Calculated properties

amorphous In-Zn oxide (In:Zn = 1:3), O atom (bonded to 4 Zn at 1.94 to 2.17 Å), defect-free, quenched sample 3 | LAK on r²SCAN geometries (remark: such values missed their lab check; a learned potential made the glass) | quadrupole coupling C_Q of ¹⁷O 2.40 MHz
amorphous InGaZnO_x (In/Ga/Zn molar ratio 4/2/3), O atom (bonded to 3 In; 3.14 Å from the defect) at an O vacancy holding two H (charge 0; as two H on metals; the missing O was bonded to 3 In; nearest metals In at 2.0 Å, In at 2.2 Å, In at 2.3 Å, Ga at 3.0 Å and Zn at 3.1 Å) | HSE06 on r²SCAN geometries (remark: such values missed their lab check; a learned potential made the glass) | quadrupole coupling C_Q of ¹⁷O 6.40 MHz
a-InGaZnO4 cooled at a rate of 3 × 10¹² K/s, O atom (bonded to 1 In, 2 Ga and 1 Zn; to 1 In, 1 Ga and 1 Zn without the defect; 3.43 Å from the defect) at an O vacancy (charge +2; the missing O was bonded to 3 In; nearest metals In at 2.2 Å, In at 2.3 Å, In at 2.4 Å, Zn at 2.8 Å and Ga at 3.4 Å) | r²SCAN (remark: such values missed their lab check; a learned potential made the glass; includes a lasting rearrangement of the glass) | quadrupole coupling C_Q of ¹⁷O 3.05 MHz | field-gradient asymmetry η 0.73
amorphous InGaZnO_x (In/Ga/Zn molar ratio 1/1/2), O atom (bonded to 2 Ga and 1 Zn; 1.90 Å from the defect) at interstitial H (charge +1; as a hydroxyl; nearest metals Ga at 2.5 Å, Zn at 2.6 Å, Zn at 2.6 Å, Ga at 2.7 Å and In at 2.7 Å) | r²SCAN (remark: such values missed their lab check; a learned potential made the glass) | quadrupole coupling C_Q of ¹⁷O 4.61 MHz | field-gradient asymmetry η 0.48